First-principles data

Calculations on ZnRhIn2 (P4/mmm) with DFT (r2SCAN) yield a ΔE_f of -0.13 eV per atom.